Task: estimate the PBEsol result for an isolated Ru atom adsorbed on Cu(111) covered by two pseudomorphic Ni overlayers (remark: the same calculation in r2SCAN+rVV10 missed its lab check on metal adatoms; the added element's arrangement is assumed).
Answer: E_ads (vs. isolated atom, negative = bound) -5.492 eV